Within r²SCAN+rVV10, a neutral N atom on Si's site in H-passivated Si(001)-(2×1) with −1.5% biaxial in-plane strain (2.29 nm² cell) (remark: this method missed its lab check; includes a rearrangement of the surface; the dopant has lost some of that site's bonds) is found to have a ΔE_seg (L9 → L2), <0 favourable of -0.77 eV.
Within rev-vdW-DF2//r²SCAN+rVV10, a neutral In atom on Si's site in clean Si(001)-2×1, strained by +3.0% in its plane (2.51 nm² cell) (remark: r2SCAN+rVV10 missed its lab check; a bare dimer is flat rather than buckled in some state; a structure isn't fully relaxed; includes a rearrangement of the surface; its electronic state is in doubt; on this stretched face a flat dimer may be lower; the reference has a trapped carrier, so it depends on that one's depth) is found to have a ΔE_seg (L9 → L2), <0 favourable of -0.82 eV and a segregation energy from layer 9 to layer 3 (beneath a dimer row), negative if favorable of -0.92 eV.
Within r²SCAN+rVV10, a neutral Pb atom on Si's site in clean germanium-terminated silicon (001) surface, 2×1 (2.36 nm² cell) (remark: this method missed its lab check) is found to have a ΔE_seg (L9 → L2), <0 favourable of -0.62 eV, an E_seg, 9th → 3rd layer, between dimer rows (negative if favorable) of -0.34 eV, a segregation energy from layer 9 to layer 3 (beneath a dimer row), negative if favorable of -0.29 eV, a segregation energy from the ninth to the fourth atomic layer (between the dimer rows), negative if favourable of -0.27 eV, an E_seg, 9th → 4th layer, under a dimer row (negative if favorable) of -0.01 eV and a segregation energy from layer 9 to layer 6, negative if favorable of -0.03 eV.
Within RPBE//r²SCAN+rVV10, a neutral Al atom on Ge's site in unpassivated, adsorbate-free Ge(001) surface, 2×1 (1.28 nm² cell) (remark: r2SCAN+rVV10 missed its lab check) is found to have a ΔE_seg (L9 → L2), <0 favourable of 0.01 eV.
Within RPBE//r²SCAN+rVV10, a neutral Bi atom on Si's site in H-passivated Si(001)-(2×1) with −1.5% biaxial in-plane strain (2.29 nm² cell) (remark: r2SCAN+rVV10 missed its lab check) is found to have a ΔE_seg (L9 → L2), <0 favourable of -0.22 eV, an E_seg, 9th → 3rd layer, between dimer rows (negative if favorable) of -0.14 eV, a segregation energy from layer 9 to layer 3 (beneath a dimer row), negative if favorable of 0.08 eV, a segregation energy from the ninth to the fourth atomic layer (between the dimer rows), negative if favourable of -0.15 eV, an E_seg, 9th → 4th layer, under a dimer row (negative if favorable) of 0.18 eV and a segregation energy from layer 9 to layer 6, negative if favorable of 0.00 eV.